Simulation summary

Mg₂ZnS₂Se (Cmc2₁, #36), (1 1 0) facet, 18.0-Å-thick slab by HISS → EA 3.0 eV
TiPdGe (F-43m), neutral Ge vacancy, 48-atom cell, from the pure elements by PBEsol → E_form 4.2 eV
Nb₂Al₃ (C2/m, #12) by r2SCAN → DOS within ~0.2 eV of EF 0.420 states/eV per atom
In₃Ga₂PAs₄ (Cm, #8), (0 1 0) facet, 8.3-Å-thick slab by r2SCAN → EA 3.8 eV
Co₉AgCu₂ (C2/m, #12), Mn at the Cu position, 1 out of 8 by r2SCAN → energy of substitution -0.4 eV
Rb₂TcBr₂I₄ (C2/m, #12) by MACE-MPA-0 (machine-learned potential) (remark: without LO-TO splitting) → highest Γ-point phonon frequency 192 1/cm
NbPtS2Se2 (Pm), sheet, 5 layers by r2SCAN+D3(BJ)+SOC (remark: doubtful) → work function 5.2 eV
CrAl₄, (101) thin film, t_film ≈ 12 Å, surface ∥ parent {215}_tet, Au replacing the outermost Al by r2SCAN → net magnetic moment μ 0.6 μ_B/atom
CuZn₂GaTe₄ (I4̄2m, #121), Se at the Te position, 1 out of 20 by PBEsol → energy of substitution -0.4 eV
Sn2WMo2S10 (P1) by r2SCAN+rVV10 → cell length a 5.676 Å, unit-cell parameter b 6.438 Å, lattice parameter c 9.162 Å
Ti₃Ir₂Pt, (101) thin film, t_film ≈ 11 Å, surface ∥ parent {301}_tet, Co replacing the outermost Ir by r2SCAN (remark: doubtful) → net magnetic moment μ 0.1 μ_B/atom
CdHgSSe (Pmn2₁, #31), (1 0 0) facet, 8.5-Å-thick slab by r2SCAN → EA 4.5 eV
Sr₂Sn₃O₈ (C2/m, #12), (1 1 0) facet, 16.7-Å-thick slab by SevenNet-l3i5 (machine-learned potential) → specific surface energy 0.9 J/m²
Ba₃Ru₂NiO₉ (P3̄m1, #164), neutral Ba-site vacancy (site 1 of 2), 30-site supercell by r2SCAN-L (remark: not the ground state; doubtful: the moment doesn't fit the electron count, so bands are partly filled on this k-mesh) → computed energy separation between the highest filled and lowest empty states 0.000 eV
K₂HfH₆ (P6̄2m, #189), (101̄0) facet, 21.7-Å-thick slab by r2SCAN → computed minimum direct band gap 3.808 eV
Ca₄AgCuN₂ (Amm2, #38), (0 1 0) facet, 5.3-Å-thick slab by optB88-vdW (remark: doubtful: it includes the strain energy of another functional's geometry) → specific surface energy 1.3 J/m²
Ca₃MgS₃O (Amm2, #38) by PBEsol → me* 0.49 m_e
Nb8AsP7 (Amm2), Bi substituting for P (site 3 of 5), 1 in 14 by MACE-MPA-0 (machine-learned potential) → energy of substitution 3.4 eV
TiNb10 (C2/m) by r2SCAN+D3(BJ)-ATM → DOS within ~0.4 eV of EF 1.401 states/eV per atom
Pb8Mg2Te5SSe4 (Amm2) by PBEsol → V/N 30 A^3/atom
Ta₃W₃Mo (R3m, #160) by TM → DOS within ~0.4 eV of EF 0.616 states/eV per atom
Sr2Mg4Sn3Bi (P-4m2), neutral Sn vacancy (5-fold site), 30-atom cell by PBEsol (remark: doubtful) → DOS within ~0.4 eV of EF 0.314 states/eV per atom
K₂Pd₃Te₄ (Fmmm, #69) by r2SCAN → enthalpy of formation -0.7 eV/atom
ZrTiNb₂N₄ (P3m1, #156), neutral N-site vacancy (next to 3 Nb and 3 Zr), pure-element reservoirs, 32-atom supercell by PBEsol → E_form 3.3 eV
cubic BaZrO₃ (Pm3̄m, #221), neutral Ar interstitial, 40-site supercell by r2SCAN → maximum atomic displacement in the host lattice 0.788 Å
TiMo₃S₄Se₄ (P3m1, #156), neutral Se-site vacancy (site 1 of 4), 36-site supercell by r2SCAN → DOS within ~0.4 eV of EF 0.184 states/eV per atom
SnMoS₃Se (C2/m, #12), 2D sheet, 1 layer thick by LDA → computed energy gap 0.0 eV
BS₂ (P2₁/c, #14), Ge at the B position (site 2 of 2), 1 out of 8 by r2SCAN+D3(BJ) → energy of substitution 1.6 eV
Hg₃Zn₂Te₅ (C2, #5), (1 0 0) facet, 20.0-Å-thick slab by optB88-vdW → EA 4.7 eV
Ge3SSeTe (Cm), (010) surface, 4.0 Å film by PBEsol → ionisation energy 4.9 eV
HfTaNbN₃ (P3m1, #156), neutral Hf-site vacancy (site 1 of 2), 48-site supercell by HISS → DOS within ~0.4 eV of EF 0.167 states/eV per atom
Ti₂TaNbO₈ (Cm, #8), N at the O position (site 1 of 8), 1 out of 32 by N12 → DOS within ~0.4 eV of EF 0.490 states/eV per atom